DFT results

FeRu4Ga3 (I4/mmm) by DFT-r2SCAN => number of electrons in occupied 3d states per Fe atom 6.4, centroid of the occupied Fe 3d PDOS (E_F = 0) -3.51 eV, number of electrons in occupied 4d states per Ru atom 7.5, centroid of the occupied Ru 4d PDOS (E_F = 0) -2.31 eV, number of electrons in occupied 4s states per Ga atom 1.0, centroid of the occupied Ga 4s PDOS (E_F = 0) -7.50 eV
AlNiFeHf (F-43m, no. 216) by DFT-r2SCAN => number of electrons in occupied 3p states per Al atom 2.5, centroid of the occupied Al 3p PDOS (E_F = 0) -3.23 eV
Co2CuPbF8 (Cmmm, no. 65) by r2SCAN+U => number of electrons in occupied 6s states per Pb atom 1.9, mean energy of the filled lead 6s states measured from the valence band edge -5.10 eV, number of electrons in occupied 6p states per Pb atom 0.6, mean energy of the filled lead 6p states measured from the valence band edge -4.74 eV, number of electrons in occupied 3d states per Cu atom 9.1, mean energy of the filled copper 3d states measured from the valence band edge -1.99 eV
InCuZr4C2 (P-6m2, no. 187) by DFT-r2SCAN => number of electrons in occupied 4d states per Zr atom 2.9, centroid of the occupied Zr 4d PDOS (E_F = 0) -2.55 eV, number of electrons in occupied 3d states per Cu atom 9.7, centroid of the occupied Cu 3d PDOS (E_F = 0) -3.39 eV, number of electrons in occupied 5s states per In atom 1.2, centroid of the occupied In 5s PDOS (E_F = 0) -5.25 eV
AlAgYCa (F-43m, no. 216) by DFT-r2SCAN => number of electrons in occupied 4d states per Y atom 2.2, centroid of the occupied Y 4d PDOS (E_F = 0) -1.69 eV, number of electrons in occupied 4d states per Ag atom 9.8, centroid of the occupied Ag 4d PDOS (E_F = 0) -4.89 eV, number of electrons in occupied 3p states per Al atom 2.9, centroid of the occupied Al 3p PDOS (E_F = 0) -1.37 eV
Al2Rb3As3 (P2_1/m, no. 11) by r2SCAN+rVV10 => number of electrons in occupied 4p states per Rb atom 6.0, mean energy of the filled rubidium 4p states measured from the valence band edge -11.89 eV, number of electrons in occupied 3p states per Al atom 1.8, number of electrons in occupied 4s states per As atom 1.6, mean energy of the filled arsenic 4s states measured from the valence band edge -9.70 eV, number of electrons in occupied 4p states per As atom 4.3
Ta7LuO19 (P-6c2, no. 188) by DFT-r2SCAN => number of electrons in occupied 5d states per Lu atom 1.0, mean energy of the filled lutetium 5d states measured from the valence band edge -2.76 eV, number of electrons in occupied 4f states per Lu atom 14, mean energy of the filled lutetium 4f states measured from the valence band edge -2.62 eV, number of electrons in occupied 5d states per Ta atom 2.3, mean energy of the filled tantalum 5d states measured from the valence band edge -3.78 eV
Cu2FeGeSe4 (I-42m) by DFT-r2SCAN => number of electrons in occupied 4p states per Ge atom 2.2, number of electrons in occupied 4p states per Se atom 4.7, mean energy of the filled selenium 4p states measured from the valence band edge -3.79 eV